DFT results

1. NaCl-type yttrium(III) phosphide, Zr_{Y} defect, with 25% zirconium: PBEsol density of electronic states g(E) within roughly 0.4 eV on either side of the Fermi level 0.214 states/eV per atom
2. orthorhombic ordered AlAs0.5Sb0.5 (space group Pmm2): PET-OMat-S (machine-learned potential) ΔHf -0.29 eV per atom
3. ScTi3N4 (space group Cmmm): PET-OMat-S (machine-learned potential) Voigt–Reuss–Hill shear modulus 164.4 GPa, isotropic Young's modulus in the Voigt–Reuss–Hill (VRH) scheme 404.6 GPa
4. VTeSe, Ta_{V} defect in a sheet, with 25% tantalum: LDA geometric thickness (center to center of the outermost atoms) 3.372 Å, mean dopant–neighbour distance over the 6 closest atoms 2.640 Å, ΔA_atom/A_atom 2.290 %
5. orthorhombic Ir5CoAl6 (space group Cmmm), (0 1 0) facet, thickness t = 6.4 Å: PBE E_vac − EF 4.95 eV
6. trigonal GaAl2PAs2 (space group P3m1), (11-20) facet, thickness t = 5.9 Å: PBE (remark: doubtful: it includes the strain energy of another functional's geometry) surface energy per unit area 0.75 J m-2
7. monoclinic TiTaSi4 (space group C2), W_{Ti} defect, sublattice concentration 1/5: PET-MAD-S 1.6 (machine-learned potential) substitution energy E_sub 1.84 eV
8. orthorhombic ordered W0.5Mo0.5N (space group Pmm2): PBEsol density of electronic states g(E) within roughly 0.4 eV on either side of the Fermi level 0.520 states/eV per atom
9. cuprite red copper oxide, O_{i}[0] defect, supercell size: 24 atoms: PBE total magnetic moment per cell 1.913 μ_B, largest atomic spin magnetic moment 0.358 μ_B
10. beta-tin Si (space group I41/amd), neutral O interstitial, 32-atom cell: PBEsol largest atomic shift in the host crystal 0.460 Å
11. TaNb3O8 (space group Cmmm), (010) surface, 7.0 Å film: PBE E_vac − EF 3.94 eV
12. wurtzite aluminium nitride (space group P63mc): HSE06@PBE calculated bandgap energy 5.38 eV [lab value: band gap 6.2 eV (2H, 300 K)]
13. rhombohedral Li4NCl (space group R-3m), (11-20) facet, thickness t = 7.2 Å: LDA electron affinity χ 2.29 eV
14. trigonal Ga2AlP3 (space group P3m1): GLLB-SC calculated bandgap energy 2.58 eV
15. cubic Li4Zn4As3P (space group P-43m): PBE mass density 4.382 g/cc, mean nearest-neighbour (NN) spacing 2.536 Å, length of lattice vector a 5.911 Å, average bond length from As to its 8 closest atoms 2.571 Å, average bond length from P to its 8 closest atoms 2.526 Å
16. GeAsSe, Ga_{Ge} defect (site 2 of 2) in a sheet, sublattice concentration 1/8: r2SCAN+D3(BJ) (remark: doubtful: it includes the strain energy of another functional's geometry) substitution energy E_sub 0.41 eV
17. orthorhombic WTiO4 (space group Pnc2), Ti_{W}[0] defect, supercell size: 24 atoms: PBEsol density of electronic states g(E) within roughly 0.4 eV on either side of the Fermi level 0.486 states/eV per atom
18. cotunnite-type calcium difluoride: HSEsol calculated lowest direct bandgap 9.894 eV [lab value: CaF2 (fluorite, Fm-3m): smallest direct gap 11.7 eV (single crystal, Γ15-Γ1 interband transition, above exciton peak, reflection spectra)]
19. Ba2SbI (space group P3m1), neutral Sb-on-I antisite, 36-atom cell: PBEsol average outward relaxation of the first-neighbor shell around the defect -0.057 Å, largest atomic shift in the host crystal 0.139 Å
20. trigonal PbCdSe2 (space group P3m1), Cd_{Pb}[0] defect (site 2 of 2), 32 atoms per supercell, pure elements as reference: LDA E_f 0.45 eV
21. CuPt-type PtAg, (11-20) facet, thickness t = 5.6 Å: PBE (remark: doubtful: it includes the strain energy of another functional's geometry) surface energy per unit area 1.67 J m-2
22. thortveitite-type Cd2As2O7 (space group C2/m), (110) surface, 11.1 Å film: PBE+D3 electron affinity χ 5.43 eV
23. rhombohedral Tl3VSe3S (space group R3m): PBEsol ΔHf -0.51 eV per atom
24. rhombohedral TiAl4 (space group R-3m), (11-20) facet, thickness t = 7.3 Å: PBE mean nearest-neighbour (NN) spacing 2.748 Å, film thickness t from the outermost nuclear positions 5.605 Å, shortest nearest-neighbor distance 2.734 Å